Formula  Space group  Functional  Lu4S4TeSe–La4S4TeSe mixing energy (C2/m endmembers as reference) [meV atom⁻¹]
La3LuS4TeSe  P1  r2SCAN+D4+SOC  23.04